Simulation summary

N(CH3)2 adsorbed on Si-terminated TaSi2(10-12) with 11.8 × 10¹⁴ atoms/cm² of predeposited Si, periodic surface cell of 1.53 square nanometres | rev-vdW-DF2 | minimum bond length from adsorbed-species nitrogen to surface silicon 1.73 angstrom | largest C-H bond length inside the adsorbate 1.11 angstrom | C-N bond length of the adsorbed species 1.46 angstrom